First-principles data

Calculations on BaNi12B6 (R-3m) (r2SCAN structure) with LAK + Boltzmann transport with a constant mean free path (remark: the same calculation in r2SCAN missed its lab check; a component's sign depends on the scattering that is assumed) yield a low-field ordinary Hall constant at 295 K for a field applied along the a direction (positive if hole-like) of -1.59 ×10⁻¹⁰ m³/C, a low-field ordinary Hall coefficient R$_H$ at 295 K for B ∥ c of 0.580 ×10⁻¹⁰ m³/C and a 295 K ordinary Hall coeff. (low field, avg. over directions, − for electrons, + for holes) of -0.870 ×10⁻¹⁰ m³/C.
With r2SCAN + Boltzmann transport with electron-phonon scattering, we obtain for Heusler Ni$_2$ZnGe (remark: this method missed its lab check on Hall coefficients for a constant mean free path) a low-field Hall coefficient R$_0$ at T = 295 K of 0.961 ×10⁻¹⁰ m³/C and a phonon-limited Hall mobility μ$_H$ at 295 K of 6.8 cm² V⁻¹ s⁻¹.
With r2SCAN+SOC + Boltzmann transport with a constant mean free path, we obtain for LaTiGe$_3$ (P6$_3$/mmc) (r2SCAN structure) (remark: the same calculation in r2SCAN missed its lab check; a component's sign depends on the scattering that is assumed) a low-field ordinary Hall constant at 295 K for a field applied along the a direction (positive if hole-like) of -4.43 ×10⁻¹⁰ m³/C, a low-field ordinary Hall coefficient R$_H$ at 295 K for B ∥ c of -8.89 ×10⁻¹⁰ m³/C and a 295 K ordinary Hall coeff. (low field, avg. over directions, − for electrons, + for holes) of -5.92 ×10⁻¹⁰ m³/C.
With HSE06 + Boltzmann transport with a constant relaxation time, we obtain for MnP-type NiSi (Pnma) (r2SCAN structure, axes b < a < c) (remark: the same calculation in r2SCAN missed its lab check on Hall coefficients for a constant mean free path) a low-field ordinary Hall constant at 295 K for a field applied along the a direction (positive if hole-like) of 0.696 ×10⁻¹⁰ m³/C, an ordinary low-field Hall coefficient R$_H$ for B ∥ b at 295 K (negative for electrons) of -3.02 ×10⁻¹⁰ m³/C, a low-field ordinary Hall coefficient R$_H$ at 295 K for B ∥ c of 0.857 ×10⁻¹⁰ m³/C and a 295 K ordinary Hall coeff. (low field, avg. over directions, − for electrons, + for holes) of -0.488 ×10⁻¹⁰ m³/C.
Calculations on D022 Al$_3$Hf (r2SCAN structure) with LAK + Boltzmann transport with a constant mean free path (remark: the same calculation in r2SCAN missed its lab check; a component's sign depends on the scattering that is assumed) yield a low-field ordinary Hall constant at 295 K for a field applied along the a direction (positive if hole-like) of 2.27 ×10⁻¹⁰ m³/C, a low-field ordinary Hall coefficient R$_H$ at 295 K for B ∥ c of 2.56 ×10⁻¹⁰ m³/C and a 295 K ordinary Hall coeff. (low field, avg. over directions, − for electrons, + for holes) of 2.37 ×10⁻¹⁰ m³/C.
Calculations on CaAu$_5$ (F$\bar{4}$3m) (r2SCAN structure) with r2SCAN + Boltzmann transport with a constant mean free path (remark: this method missed its lab check) yield a low-field Hall coefficient R$_0$ at T = 295 K of -1.21 ×10⁻¹⁰ m³/C.
Calculations on filled skutterudite LaOs4P12 (Im-3) (r2SCAN structure) with LAK + Boltzmann transport with a constant mean free path (remark: the same calculation in r2SCAN missed its lab check) yield a low-field Hall coefficient R$_0$ at T = 295 K of 9.46 ×10⁻¹⁰ m³/C.
With r2SCAN + Boltzmann transport with a constant relaxation time, we obtain for SrNiIn4 (Cmcm) (r2SCAN structure, axes a < c < b) (remark: this method missed its lab check on Hall coefficients for a constant mean free path) a low-field ordinary Hall constant at 295 K for a field applied along the a direction (positive if hole-like) of -0.361 ×10⁻¹⁰ m³/C, an ordinary low-field Hall coefficient R$_H$ for B ∥ b at 295 K (negative for electrons) of 0.442 ×10⁻¹⁰ m³/C, a low-field ordinary Hall coefficient R$_H$ at 295 K for B ∥ c of 2.71 ×10⁻¹⁰ m³/C and a 295 K ordinary Hall coeff. (low field, avg. over directions, − for electrons, + for holes) of 0.929 ×10⁻¹⁰ m³/C.